{"compound": "Sn2SSe3", "space_group": "P2/m", "system": "Sb dopant on a Sn site (site 3 of 4), x_Sb = 12.5%", "method": "r²SCAN+D3(BJ)", "remark": "doubtful: the moment doesn't fit the electron count, so bands are partly filled on this k-mesh", "total magnetic moment per cell [Bohr magnetons]": 0.562, "maximum local spin moment [Bohr magnetons]": 0.083}
{"compound": "Bi2FeAlO6", "space_group": "R3", "system": "Pb dopant on a Bi site (site 1 of 2), 1/8 substitution", "method": "PBEsol", "total magnetic moment per cell [Bohr magnetons]": 19, "maximum local spin moment [Bohr magnetons]": 3.935}
{"compound": "tetragonal PbTiO3", "space_group": "P4mm", "system": "neutral Li interstitial, calculated in a cell of 30 atoms", "method": "HSE06", "remark": "doubtful", "total magnetic moment per cell [Bohr magnetons]": 0.500, "maximum local spin moment [Bohr magnetons]": 0.101}
{"compound": "Cr3Si", "space_group": "Fm-3m", "system": "Mo substituting for Cr (next to 4 Cr and 4 Si), 1 in 24", "method": "PBEsol", "remark": "doubtful", "total magnetic moment per cell [Bohr magnetons]": 6.284}
{"compound": "HfZrN2Cl2", "system": "Te dopant on a Cl site (next to 3 Hf and 3 N) in a sheet, 1/8 substitution", "method": "PBE", "total magnetic moment per cell [Bohr magnetons]": 1, "maximum local spin moment [Bohr magnetons]": 0.740}
{"compound": "Mo4S7Te", "space_group": "Pm", "system": "Fe dopant on a Mo site (site 1 of 4), x_Fe = 25%", "method": "LAK", "remark": "doubtful", "total magnetic moment per cell [Bohr magnetons]": 2.049, "maximum local spin moment [Bohr magnetons]": 2.580}
{"compound": "Ba3SnTi2O9", "space_group": "Cmm2", "system": "neutral missing Ba atom (site 2 of 2), calculated in a cell of 30 atoms", "method": "PBEsol", "remark": "doubtful", "total magnetic moment per cell [Bohr magnetons]": 0.315, "maximum local spin moment [Bohr magnetons]": 0.045}
{"compound": "BiSbSe3", "system": "P dopant on a Se site (next to 3 Sb) in a sheet, 1/21 substitution", "method": "BLYP+D3", "remark": "doubtful", "total magnetic moment per cell [Bohr magnetons]": 0.498, "maximum local spin moment [Bohr magnetons]": 0.085}